Crystal  Space group  System  Method  Result
Mo2STe3  C2/m, No. 12  2D sheet, 1 layer  HISS+SOC  calculated minimum direct band gap 1.371 eV
HfPdGe (hafnium palladium germanide)  Pnma, No. 62  -  r2SCAN meta-GGA  formation energy per atom -0.9 eV atom⁻¹
intermetallic Ni3Cu  C2/m, No. 12  substitutional palladium impurity at the nickel site (PdNi) (next to 4 Cu and 8 Ni), 1 in 27  DFT (PBEsol)  lattice parameter a 8.207 angstrom; lattice parameter b 2.472 angstrom; c-axis length 4.291 angstrom; ⟨d⟩ from the doped site to its 12 NNs 2.516 angstrom; relative change in mean atomic volume 1.285 %
CaCuO2  P4/mmm  Fe substituting for Ca, 1 in 8  HSE03  maximum local spin moment 4.143 μB